First-principles data

We ran RPBE on rescaled rev-vdW-DF2 geometries on B(ads) on the Nb (110) facet (1.6 boron atoms per square nanometre, energetically most favourable site) (remark: the same calculation in rev-vdW-DF2 missed its lab check on pure metals) and found that its adsorption energy for BH3(g) + * → B* + 3/2 H2(g) (negative if exothermic) is -0.73 eV. When diffusion of the Cu vacancy along the coincidence interface of Al-terminated θ-CuAl2(001) with Ti(0001) (near-coincidence match 3:15, rotated through 15°, Ti layer strained in plane by 0.1% and -3.6%) is calculated with PBEsol (remark: the same calculation in r2SCAN missed its lab check; an idealized interface; metastable, as the host can rebuild around the defect; not relaxed in its magnetic state; the interface was relaxed in a higher electronic state), the defect formation energy at the boundary minus that of the same defect in bulk CuAl2 is -0.19 eV. When an In atom (bonded to 5 O; 2.48 Å from the defect) at interstitial H (charge -1; as a hydroxyl; nearest metals In at 2.4 Å, In at 2.5 Å, Zn at 2.6 Å, Zn at 2.8 Å and In at 3.0 Å) in amorphous In-Zn oxide (In:Zn = 1:3) is calculated with r2SCAN (remark: such values missed their lab check, which had only other elements; a learned potential made the glass; it may ionize in a larger cell; metals trap two of the electrons, and in HSE06 such forms are almost never as stable as charge +1), the ¹¹⁵In quadrupolar coupling constant C_Q is 150 MHz and the quadrupolar asymmetry parameter ηQ is 0.11. We ran r2SCAN on an O atom (bonded to 1 Ga and 2 Zn; 3.71 Å from the defect) at interstitial H (charge +1; as a hydroxyl; nearest metals Zn at 2.4 Å, Zn at 2.5 Å, Zn at 2.6 Å, Zn at 2.8 Å and Zn at 2.8 Å) in amorphous Ga-Zn mixed oxide with a molar Ga-to-Zn ratio of 1:5 (remark: not checked against measurements; a learned potential made the glass; without the cell's charged background, about 0.2 eV higher per unit of positive charge; with the core hole its sign may differ) and found that its O 1s XPS binding energy shift (initial-state approximation) referenced to the mean of all O sites in the defect-free film is -0.33 eV and its O 1s binding energy shift in the initial-state approximation, relative to the same atom without the defect is 0.03 eV. We ran HISS on V_O–F complex near the a-HfO2/a-InGaZn4O7 interface (0.2 Å from interface 1 on the amorphous HfO2 side) (remark: one site in one model; includes a wider rearrangement of the stack; the defect moves or rebonds away from this site; its depth differs with its charge; not checked against measurements) and found that its binding energy Eb referenced to an isolated F atom, positive for a bound state, with the defect charge unchanged at +1 is 7.13 eV. We ran HSE06 ΔSCF on r2SCAN+rVV10 geometries on a Ti atom (in Cl3Ti; bonded to 3 Cl, and to 2 O of the surface) of the adsorbed product of the step TiCl4 → TiCl3* + Cl* on β-Ga2O3 (010) surface without adsorbates (adsorbate coverage of 0.73 per nm²) (remark: its lab check passed, but had no case like this; the surface is metastable, as it has a lower form; its calibration, in a metal, may not carry over; the product may have lower forms; less sure, as electrons probably drifted into a level that the hole pulls down; less sure for a transition metal in a compound) and found that its Ti 2p3/2 BE (vs. E_vac of the adsorbate-free surface, one-point calibration to experiment) is 463.97 eV. We ran r2SCAN on a Zn atom (bonded to 4 O; 2.48 Å from the defect) at interstitial H (charge -1; as a hydroxyl; nearest metals Zn at 2.3 Å, Zn at 2.3 Å, Zn at 2.5 Å, Zn at 2.6 Å and Zn at 2.8 Å) in amorphous phase of In-Ga-Zn-O with 2:1:3 cation stoichiometry (remark: such values missed their lab check; a learned potential made the glass; metals trap two of the electrons, and in HSE06 such forms are almost never as stable as charge +1; includes a lasting rearrangement of the glass; the sign means little, as η is near 1) and found that its ⁶⁷Zn quadrupolar coupling constant C_Q is 17.4 MHz and its quadrupolar asymmetry parameter ηQ is 0.92. We ran harmonic transition-state theory on rev-vdW-DF2 on the reaction Al(Me-amd)(CH3)* → Al(Me-amd)* + CH3* on Al-terminated NiAl(100) (Me-amd: N,N'-dimethylacetamidinate) (remark: this method missed its lab check on barriers; the barrier may be too low, as DFT didn't follow the whole path) and found that its decadic logarithm of the forward rate coefficient in s⁻¹ at 200 °C is 1.6, its decadic logarithm of the forward rate coefficient in s⁻¹ at 300 °C is 3.4, its decadic logarithm of the forward rate coefficient in s⁻¹ at 400 °C is 4.7 and its base-10 logarithm of the per-site reverse rate constant in s⁻¹ at 300 °C and unit coverages is 3.0. When the gas-phase ligand exchange TaF5 + Ga(CH3)3 → Ta(CH3)F4 + Ga(CH3)2F is calculated with ωB97M-V//ωB97X-D3(BJ) (remark: not checked against measurements), the heat of reaction ΔH at 298 K is 34.0 kJ mol⁻¹, the ΔGr at 1 bar and 100 °C is 26.2 kJ mol⁻¹, the ΔGr at 1 bar and 200 °C is 24.1 kJ mol⁻¹, the ΔGr at 1 bar and 300 °C is 21.9 kJ mol⁻¹ and the ΔGr at 1 bar and 400 °C is 19.8 kJ mol⁻¹. When BeSe (beryllium selenide) [F-43m, cubic] (under uniaxial tension along [100], all other stress components relaxed) is calculated with r2SCAN, the Be-Se bond length (most elongated bond of this type) under a tensile strain of 12.5% is 2.297 Å, the Be-Se bond length (most elongated bond of this type) under a tensile strain of 15% is 2.314 Å, the Be-Se bond length (most elongated bond of this type) under a tensile strain of 17.5% is 2.331 Å, the Be-Se bond length (most elongated bond of this type) under a tensile strain of 20% is 2.349 Å, the Be-Se bond length (most elongated bond of this type) under a tensile strain of 22.5% is 2.368 Å and the Be-Se bond length (most elongated bond of this type) under a tensile strain of 25% is 2.388 Å. When (001)-oriented polar orthorhombic Hf0.5Zr0.5O2 (space group Pca2_1) between short-circuited (110)-oriented tungsten electrodes (8 cation planes thick, ordered alloy, bcc W strained to fit the film, abrupt single-domain model, polarization counted from cubic fluorite, with Sr in place of all the outermost cations and 1 O removed for each outermost cation at its top interface) is calculated with PBEsol on r2SCAN+rVV10 geometries (remark: not checked against measurements), the ΦBn(P↑) − ΦBn(P↓), averaged over both interfaces is 0.63 eV. We ran HSE06 on an oxygen-on-nitrogen substitution neighboring a lithium-on-gallium substitution in wurtzite gallium nitride (spin state with total moment 2 μB for defect charge +1 and 1 μB for defect charge 0) (remark: such energies were too low in their lab check) and found that its photon energy of vertical emission on electron capture at charge +1, if radiative is 2.40 eV and its E_abs for hole photoemission to the valence band from q = +1 (vertical) is 0.81 eV. We ran PBEsol on an ordered alloy with O on 1 of 16 Ge sites in Ge [Fd-3m] (neutral Ge15O cell of symmetry Imm2, in tension along [111], other stresses relaxed) (remark: not checked against measurements; the cell distorts with no load, and only one orientation of that was followed; earlier instabilities weren't tested) and found that its tensile σ_ideal (first true-stress peak) is 10.3 GPa, its engineering strain at the peak of the tensile stress–strain curve is 15.6 % and its change in ideal tensile strength relative to the pure host is -24.3 %. We ran DD-PBE0 on the F_O defect in a-In-Ga-O (In/Ga = 1/2) (O site with Ga–O = 1.83 Å and In–O = 2.06, 2.15 Å before defect formation) (remark: a learned potential made the glass; not checked against measurements; one site in one model; one of its charges may have a lower form; it settled at another place or with other bonds; includes a lasting rearrangement of the glass) and found that its transition level ε(+/-) measured down from the CBM is 0.25 eV. When Ag on In's site in zinc-blende InP [F-43m] (net spin 1 μB at charge -1 and 0 μB at charge -2) is calculated with r2SCAN + one-dimensional multiphonon theory with HSE06 coupling (remark: other routes probably dominate; such values missed their lab check badly, and real capture can be far faster), the direct NMP electron capture cross section, 300 K, charge state -1 is 1.5e-21 cm². We ran r2SCAN on a silicon antisite on the nitrogen site neighboring an aluminum-on-silicon substitution in β-silicon nitride (on N bonded to 3 Si at 1.73 Å on average, magnetization 1 μB per cell at charge +3 and 0 μB per cell at charge +2, not the lowest-energy form at charge +2) (remark: one charge is never the lowest (negative U); such barriers missed their lab check, and real ones can be far lower) and found that its ΔEb for hole capture, q = +2 (classical, from potential energy curves along the configuration coordinate) is 0.26 eV and its ΔEb for h⁺ capture (Marcus), initial charge state +2 is 0.25 eV. We ran B3LYP-D4/C-PCM on the second transition state in the aqueous cleavage of the Y-O bond of Y(OH)2(H2O)-OSi(OH)3 (a cluster model of a silicate of Y) by H2O2 (keeping its O-O bond) (3 further explicit waters, etchant at 1 mol/L, a path on which the metal first binds the new group; at this point: Y-O breaks) and found that its interatomic distance r(Y-O) for the bond to the departing group is 3.072 Å and its imag. freq. (abs. value) is 87 1/cm. We ran ωB97M-V//ωB97X-D3(BJ) on gaseous MnH (name: manganese monohydride) (remark: a ground state's spin is unsure) and found that its EA (adiabatic) is 0.93 eV. We ran PBEsol on r2SCAN geometries on sodium impurity atoms dissolved in MoP (molybdenum phosphide) [P-6m2, hexagonal] (Δμi ≤ 0 and vacancy E_f ≥ 0 as the only bounds on the rich limits, no limits from other compounds) (remark: the same calculation in r2SCAN missed its lab check; this route is in doubt) and found that its Q (V_Mo mechanism, equilibrium, Mo-rich, from the most stable site) is 6.26 eV and its activation energy for Mo-vacancy-mediated diffusion at equilibrium under P-rich conditions, referenced to the most stable site is 4.74 eV. When the Zr_Co defect 0.9 Å beneath the Co/Si-terminated (100) surface of CoSi (Zr does not stay on-site when relaxed) is calculated with rev-vdW-DF2 (remark: this method missed its lab check on pure metals; the clean slab may be magnetic; run without spin, though it may be magnetic; a host atom moved far off its site), the incorporation energy of Zr in place of Co with respect to crystalline Zr and ferromagnetic crystalline Co is -0.24 eV. When one Ti atom on free-standing monolayer 1H-MoS2 with one S vacancy in the upper face, at 2% biaxial tension (at the transition state for passing through) is calculated with r2SCAN+rVV10, the deformation energy of the sheet is 5.53 eV. When a substitutional selenium atom neighboring a substitutional antimony atom in diamond cubic silicon (charge 0, spin 1/2, about C3v symmetry, nucleus: Sb with 3 Si at 2.54 to 2.55 Å, part of the defect, 3.94 Å from the atom with the most spin) is calculated with r2SCAN on HSE06 geometries (remark: probably depends on the cell's size), the CQ(¹²¹Sb) is 226 MHz and the site spin magnetisation (Voronoi-cell integration) is 0.006 electrons. When the splitting of the Si–Si bond of the SiGe model cluster Si(OH)3-Si(GeH3)3 in water with OH⁻ as the etching species (3 additional explicit water molecules, 1 M etchant, associative mechanism) is calculated with LC-ωPBE-D3(BJ)/SMD//B3LYP-D4 (remark: this method missed its lab check), the Gibbs free energy of activation ΔG‡ at 25 °C for the greatest climb from the reactants or any previously reached minimum is 56.0 kJ mol⁻¹ and the log10(k_Eyring/s⁻¹) per bond at 25 °C with 1 mol/L etchant is 3.0. We ran PBEsol on rescaled r2SCAN geometries on a free-standing [110] nanowire (d = 0.78 nm) of AlSc [Pm-3m, cubic] (wire stoichiometry Al6Sc6, 12 atoms in the 1D unit cell, temperature 300 K, axial current flow) (remark: not checked against measurements) and found that its Sharvin conductance is 1.26 G₀, its area-specific ballistic conductance G_bal/A is 0.205 ×10¹⁵ S/m², its ballistic conductance per unit area relative to bulk is 0.537, its conductivity ratio σ/σ_bulk assuming equal, constant relaxation times is 0.213 and its majority-spin ballistic conductance fraction G_maj/(G_maj + G_min) is 52 %. We ran B3LYP-D4/C-PCM with no outer waters on [Ge(C6H5O3)(OH)5]2− in water (octahedral, singlet, ligand bound by 1 phenolic O; ligand, in any protonation state: maltolate) and found that its d(Ge–O_phenolic) is 2.029 Å, its shortest Ge–O(hydroxide) distance is 1.881 Å and its longest Ge–O(hydroxide) bond length is 1.926 Å. When (111)-oriented polar orthorhombic ZrO2 (space group Pca2_1) between short-circuited (0001)-oriented ruthenium electrodes (6 cation planes thick, hcp Ru strained to fit the film, abrupt single-domain model, polarization counted from cubic fluorite, with 1/2 F added for each outermost cation at its top interface) is calculated with TASK on r2SCAN+rVV10 geometries (remark: not checked against measurements; rough, as the potential in the film isn't linear; such voltages were far off in lab checks, mostly with the wrong sign), the built-in voltage Vbi (top minus bottom electron barrier, D = 0) is -0.05 V. We ran PBEsol ΔSCF on HSE06 geometries on a Zn atom (bonded to 4 O at 1.88 to 2.02 Å; 1.5 Å from the defect's centre; 2.3 Å into the amorphous In3GaZn2O8 from the interface) at an In vacancy with added H (charge -2; 2.3 Å into the amorphous In3GaZn2O8 from the interface) in a stack of amorphous Al2O3 on amorphous In3GaZn2O8 (remark: atoms' shifts narrowly missed their lab check; one small model of the interface; includes a wider rearrangement of the stack; atoms move off their sites) and found that its ΔEB(Zn 2p) referenced to the average line position inside the a-In3GaZn2O8 layer without the defect is -0.42 eV, its initial-state Zn 2p CLS vs. the mean line of the defect-free a-In3GaZn2O8 interior is -0.49 eV and its final-state contribution to the Zn 2p core-level shift relative to the mean line inside defect-free amorphous In3GaZn2O8 is 0.07 eV. When a Zn atom (bonded to 4 O at 1.95 to 2.04 Å) in amorphous phase of In-Ga-Zn-O with 1:3:6 cation stoichiometry (defect-free, melt-quenched sample 6) is calculated with r2SCAN (remark: such values missed their lab check; a learned potential made the glass), the ⁶⁷Zn quadrupolar coupling constant C_Q is 19.0 MHz and the quadrupolar asymmetry parameter ηQ is 0.49. When an O atom (bonded to 2 In and 1 Ga; to 1 In, 1 Ga and 1 Zn without the defect; 3.27 Å from the defect) at interstitial H (charge -1; as a hydroxyl; nearest metals Ga at 2.3 Å, In at 2.6 Å, In at 2.8 Å, In at 2.8 Å and Ga at 3.0 Å) in amorphous phase of In-Ga-Zn-O with 3:1:2 cation stoichiometry is calculated with r2SCAN (remark: not checked against measurements; a learned potential made the glass; it may ionize in a larger cell; metals trap two of the electrons, and in HSE06 such forms are almost never as stable as charge +1; without the cell's charged background, about 0.2 eV higher per unit of positive charge; with the core hole its sign may differ), the O 1s XPS binding energy shift (initial-state approximation) referenced to the mean of all O sites in the defect-free film is -0.47 eV and the O 1s binding energy shift in the initial-state approximation, relative to the same atom without the defect is -0.37 eV. When gaseous BNH3F3 (from the crystal with space group Pbca, 8 formula units per primitive cell) is calculated with rev-vdW-DF2, the molecular dipole moment is 6.18 D, the minimum harmonic wave number is 132 1/cm, the average boron–fluorine bond length is 1.387 Å and the average boron–nitrogen bond length is 1.677 Å. We ran transition-state theory on RPBE with r2SCAN+rVV10's prefactor on an isolated Pd adatom at a close-packed step edge of Ir(100) (remark: the same calculation in r2SCAN+rVV10 missed its lab check on barriers) and found that its jump rate per path parallel to the step at its foot, 25 °C is 15000 s⁻¹, its jump rate per path parallel to the step at its foot, 100 °C is 770000 s⁻¹, its jump rate per path parallel to the step at its foot, 250 °C is 6.6e+07 s⁻¹ and its jump rate per path parallel to the step at its foot, 400 °C is 7.9e+08 s⁻¹. When a Cl atom (bonded to Si, and to 2 Hf of the surface; one of 2 alike) of intact adsorbed Si2Cl6 on clean m-HfO2(001) (adsorbate coverage of 0.95 per nm²) is calculated with HSE06 ΔSCF on r2SCAN+rVV10 geometries (remark: its lab check passed, but had no case like this; the surface is metastable, as it has a lower form; at best metastable, as a reacted form is lower), the Cl 2p3/2 BE (vs. E_vac of the adsorbate-free surface, one-point calibration to experiment) is 204.73 eV.